Simulation summary

SrCa3O4 (space group Pm-3m), +2% biaxial strain in the (001) plane; GGA-PBEsol (remark: without LO-TO splitting); highest phonon wavenumber at q = 0 (without LO–TO splitting) 414 cm^-1
PdAu2Ga (space group Fmmm, orthorhombic); HISS; near-Fermi-level density of states (DOS, window half-width ≈ 0.4 eV) 0.241 states/eV per atom
PtS (space group P42/mmc, tetragonal), +2% [100] uniaxial strain, lateral dimensions fixed; LDA; E_strain 4.926 meV atom⁻¹; uniaxial stress σ (positive in tension) 4.309 GPa
Zr2CuAs4 (space group P-4m2, tetragonal), biaxial ε∥ = +1.5%, (001) plane; LDA; near-Fermi-level density of states (DOS, window half-width ≈ 0.2 eV) 0.256 states/eV per atom; E_strain 3.571 meV atom⁻¹; direction-averaged in-plane stress σip (positive for tension) 2.356 GPa
C4SiGe5 (space group Cm, monoclinic); LDA; near-Fermi-level density of states (DOS, window half-width ≈ 0.2 eV) 0.101 states/eV per atom
Ba2GaVO6 (space group Fm-3m, cubic); LDA; atomic volume 11.9 Å³ per atom
RbNaAg2Se2 (space group P-3m1, trigonal); GGA-PBEsol; atomic volume 24.9 Å³ per atom
OsHBr6 (space group C2/m, monoclinic), at 2 gigapascals; r²SCAN+D3(BJ); cell length a 6.276 angstrom; b lattice parameter 10.72 angstrom; cell length c 6.216 angstrom; crystal density 5.749 g/cm^3; average nearest-neighbor distance 2.151 angstrom; shortest Os–neighbor distance in the first coordination shell 2.427 angstrom